First-principles data

(001)-oriented ZnBi surface (Pbca), 8.2-Å-thick slab by DFT (r2SCAN) (remark: doubtful: it includes the strain energy of another functional's geometry) → specific surface energy 0.25 J/m^2
(001)-oriented Si₂C surface (Fd-3m), 8.1-Å-thick slab by DFT (PBE) (remark: doubtful: it includes the strain energy of another functional's geometry) → specific surface energy 0.67 J/m^2
(11-20)-oriented InAlPSb surface (P3m1), 6.4-Å-thick slab by WC (remark: doubtful: it includes the strain energy of another functional's geometry) → specific surface energy 0.41 J/m^2
(110)-oriented beta-SbO₂ surface, 10.1-Å-thick slab by rSCAN (remark: doubtful: it includes the strain energy of another functional's geometry) → specific surface energy 1.49 J/m^2
monoclinic GaAlO3 (C2/m), (100) surface, 5.8 Å film by PET-OMAD-S+D3(BJ) (machine-learned potential) → specific surface energy 1.03 J/m^2
PdNiSi2 (P21/m), (001) surface, 11.8 Å film by PET-OMat-S (machine-learned potential) → specific surface energy 1.42 J/m^2
(110)-oriented MoB₄ surface (Immm), 10.1-Å-thick slab by DFT (r2SCAN) → specific surface energy 2.09 J/m^2
C49 HfSi2 (Cmcm), (100) surface, 3.7 Å film by DFT (PBEsol) → specific surface energy 2.16 J/m^2
(001)-oriented beta-Ga₂O₃ surface, 16.9-Å-thick slab by DFT (PBEsol) → specific surface energy 1.24 J/m^2
Au2PbP2 (Cmcm), (110) surface, 9.5 Å film by DFT (LDA) (remark: doubtful: it includes the strain energy of another functional's geometry) → specific surface energy 0.71 J/m^2
(001)-oriented alpha-cristobalite SiO₂ surface, 8.9-Å-thick slab by DFT (PBE) → specific surface energy 1.89 J/m^2; vs experiment: SiO2 (amorphous): mean surface energy = 0.26 J/m² (296 K, total surface energy (enthalpy), heat of solution)
(010)-oriented Au₃Ag surface (C2/m), 4.3-Å-thick slab by DFT (PBEsol) → specific surface energy 1.28 J/m^2
(010)-oriented Li₃Zn₂SbO₆ surface (C2/m), 13.7-Å-thick slab by SevenNet-l3i5 (machine-learned potential) → specific surface energy 0.89 J/m^2
(100)-oriented MnP-type NiGe surface, 10.6-Å-thick slab by DFT (PBE) (remark: doubtful: it includes the strain energy of another functional's geometry) → specific surface energy 1.66 J/m^2
(010)-oriented InGa₃As₃Sb surface (Cm), 6.3-Å-thick slab by DFT (PBEsol) → specific surface energy 0.60 J/m^2
(010)-oriented TaNbAl₆ surface (C2/m), 9.6-Å-thick slab by DFT (r2SCAN) → specific surface energy 2.17 J/m^2